Computed values

Ag4Au3 (C2/m)
functional: r2SCAN+rVV10
formation energy: -0.01 eV/atom

In2Pd2Zn(100) (P4/mbm), 10.3 Å film
functional: rev-vdW-DF2
work function: 4.63 eV

N4Y3Zr2 (P-3m1), V_Y (q = 0) (6-fold site), 36-atom cell
functional: DFT-PBEsol
density of states within about 0.4 eV of the Fermi level: 0.460 states/eV per atom

Ge7Ni12Pt2 (P-6), Ga_Ge (site 1 of 3), 1 in 14
functional: DFT (LDA)
remark: doubtful: it includes the strain energy of another functional's geometry
substitution energy: 0.10 eV

Ge2Pd3SiTi3 (P-62m)
functional: DFT-PBEsol
lowest optical phonon at the zone centre (negative if imaginary): 90.91 cm⁻¹

Cl3INV (P-1), 2D slab, 2 layers
functional: HISS
electron affinity: 4.68 eV

tetragonal cerium niobate(001), 11.2 Å film
functional: DFT-PBEsol
density of states within about 0.2 eV of the Fermi level: 1.352 states/eV per atom
spin polarisation near the Fermi level: 98.67 %
largest spin moment on one atom: 0.937 μB

ordered Ta0.375Nb0.625P (Cm), Bi_P (site 4 of 8), 1 in 16
functional: DFT-r2SCAN
substitution energy: 4.16 eV

Cd2MgTe4Zn (P1), Ag_Mg, 1 in 4
functional: DFT-HSE06
theoretical widest gap near the Fermi level: 1.771 eV
theoretical gap between filled and empty levels: 0.000 eV

Mn2NbZr(110) (Fm-3m), 8.7 Å film
functional: DFT-HSE06
magnetic moment: 1.30 μB/atom

Cl2CuFRb (I4/mcm), O_F, 1 in 6
functional: DFT-r2SCAN
lattice constant a: 7.505 Å
lattice constant c: 7.639 Å
mean distance from the doped site to its 2 nearest neighbours: 1.830 Å
change in volume per atom: -0.301 %

GaO3Sc (R3)
functional: DD-RSH-CAM
theoretical widest gap near the Fermi level: 7.271 eV
theoretical gap between filled and empty levels: 7.271 eV

Mg6STe5 (C2/m)
functional: DFT-PBEsol
formation energy: -0.90 eV/atom

Co3Fe3Ni9Pd (Pm), V_Ni (q = 0) (site 4 of 9), 32-atom cell, from the pure elements
functional: DFT-PBEsol
formation energy: 1.58 eV

Al2BaSe2Te2 (Cccm)
functional: DFT-r2SCAN
lattice constant a: 6.517 Å
lattice constant b: 11.89 Å
lattice constant c: 11.92 Å

Ba2I2MgS2 (I4/mmm)
functional: DFT-r2SCAN
electron effective mass: 0.51 m_e